TaMo in Cmmm, (010) surface, 9.2 Å film by PBEsol => density of states within about 0.2 eV of the Fermi level 0.803 states/eV per atom
ordered Sn0.5Si0.5 in Pmma by PBE+D3(BJ) => density of states within about 0.2 eV of the Fermi level 0.134 states/eV per atom
CdO in Fm-3m, (001) surface, 21.2 Å film by PBEsol => density of states within about 0.2 eV of the Fermi level 0.053 states/eV per atom
(10-10) CrGeNb surface in P-62m, 5.8 Å thick layer by PBEsol (remark: doubtful) => density of states within about 0.2 eV of the Fermi level 0.959 states/eV per atom
(110) CsCl-type RuSc surface, 9.1 Å thick layer by r2SCAN => density of states within about 0.2 eV of the Fermi level 0.872 states/eV per atom
MgPt2Al, (001) film, about 10 Å thick (on the ordered crystal's own axes), with Ag for the outermost Mg by PBEsol (remark: doubtful) => density of states within about 0.2 eV of the Fermi level 0.335 states/eV per atom
Ti2CN in P4/mmm, (110) surface, 6.4 Å film by PW91 => density of states within about 0.2 eV of the Fermi level 0.319 states/eV per atom
NiB in Cmcm, (001) surface, 7.5 Å film by PBEsol => density of states within about 0.2 eV of the Fermi level 0.372 states/eV per atom
(010) NbW surface in Cmmm, 18.2 Å thick layer by WC => density of states within about 0.2 eV of the Fermi level 0.763 states/eV per atom
MoNW in I4_1md by PBEsol => density of states within about 0.2 eV of the Fermi level 0.642 states/eV per atom
(010) Si2TaTi surface in P-6m2, 4.4 Å thick layer by r2SCAN => density of states within about 0.2 eV of the Fermi level 0.835 states/eV per atom
(001) rutile-type IrO2 surface, 4.7 Å thick layer by PBE => density of states within about 0.2 eV of the Fermi level 1.036 states/eV per atom